formula & symmetry & theory & result \\
\hline
Ba2Ag2TeSF2 & No. 99 & r2SCAN+SOC & valence-band spin splitting 0.00 meV; valence-band linear Rashba/Dresselhaus spin-splitting coefficient 0.10 eV Å; conduction band spin-splitting energy 0.00 meV; conduction band spin splitting parameter α_c 0.13 eV Å \\
NaLiCeS3 & P21/m & r2SCAN+SOC & valence-band spin splitting 0.00 meV; valence-band linear Rashba/Dresselhaus spin-splitting coefficient 0.00 eV Å; conduction band spin-splitting energy 0.00 meV; conduction band spin splitting parameter α_c 0.00 eV Å \\
AgBiZrS4 & No. 74 & r2SCAN+SOC & valence-band spin splitting 0.00 meV; valence-band linear Rashba/Dresselhaus spin-splitting coefficient 0.00 eV Å; conduction band spin-splitting energy 0.00 meV; conduction band spin splitting parameter α_c 0.00 eV Å \\
Rb2KAg3P2 & No. 166 & r2SCAN+SOC & valence-band spin splitting 0.00 meV; valence-band linear Rashba/Dresselhaus spin-splitting coefficient 0.00 eV Å; conduction band spin-splitting energy 0.00 meV; conduction band spin splitting parameter α_c 0.00 eV Å \\
Ba2CaB2S6 & C2/m & r2SCAN+SOC & valence-band spin splitting 0.00 meV; valence-band linear Rashba/Dresselhaus spin-splitting coefficient 0.00 eV Å; conduction band spin-splitting energy 0.00 meV; conduction band spin splitting parameter α_c 0.00 eV Å \\
MgGe3Br8 & No. 166 & r2SCAN+SOC & valence-band spin splitting 0.00 meV; valence-band linear Rashba/Dresselhaus spin-splitting coefficient 0.00 eV Å; conduction band spin-splitting energy 0.00 meV; conduction band spin splitting parameter α_c 0.00 eV Å \\
NaAuBr4 & No. 14 & r2SCAN+SOC & valence-band spin splitting 0.00 meV; valence-band linear Rashba/Dresselhaus spin-splitting coefficient 0.00 eV Å; conduction band spin-splitting energy 0.00 meV; conduction band spin splitting parameter α_c 0.00 eV Å \\
C12H9Cl2N3O4 & No. 2 & r2SCAN+SOC & valence-band spin splitting 0.00 meV; valence-band linear Rashba/Dresselhaus spin-splitting coefficient 0.00 eV Å; conduction band spin-splitting energy 0.00 meV; conduction band spin splitting parameter α_c 0.00 eV Å \\
Hf3GeO8 & I-42m & r2SCAN+SOC & valence-band spin splitting 0.00 meV; conduction band spin-splitting energy 140 meV \\
SrPdF6 & No. 148 & r2SCAN+SOC & valence-band spin splitting 0.00 meV; valence-band linear Rashba/Dresselhaus spin-splitting coefficient 0.00 eV Å; conduction band spin-splitting energy 0.00 meV; conduction band spin splitting parameter α_c 0.00 eV Å \\
CaGa2Cl8 & No. 12 & r2SCAN+SOC & valence-band spin splitting 0.00 meV; valence-band linear Rashba/Dresselhaus spin-splitting coefficient 0.00 eV Å; conduction band spin-splitting energy 0.00 meV; conduction band spin splitting parameter α_c 0.00 eV Å \\
Al4SnSe7 & No. 31 & r2SCAN+SOC & valence-band spin splitting 31 meV; valence-band linear Rashba/Dresselhaus spin-splitting coefficient 0.11 eV Å; conduction band spin-splitting energy 5 meV \\
Cs3NbPoS3 & No. 160 & r2SCAN+SOC & valence-band spin splitting 18 meV; valence-band linear Rashba/Dresselhaus spin-splitting coefficient 0.10 eV Å; conduction band spin-splitting energy 1 meV \\
Ca2Bi2O2S3 & No. 12 & r2SCAN+SOC & valence-band spin splitting 0.00 meV; valence-band linear Rashba/Dresselhaus spin-splitting coefficient 0.00 eV Å; conduction band spin-splitting energy 0.00 meV; conduction band spin splitting parameter α_c 0.00 eV Å \\
Rb2NbS3 & No. 2 & r2SCAN+SOC & valence-band spin splitting 0.00 meV; valence-band linear Rashba/Dresselhaus spin-splitting coefficient 0.00 eV Å; conduction band spin-splitting energy 0.00 meV; conduction band spin splitting parameter α_c 0.00 eV Å \\
Ra2AcSbO6 & No. 148 & r2SCAN+SOC & valence-band spin splitting 0.00 meV; valence-band linear Rashba/Dresselhaus spin-splitting coefficient 0.00 eV Å; conduction band spin-splitting energy 0.00 meV; conduction band spin splitting parameter α_c 0.00 eV Å \\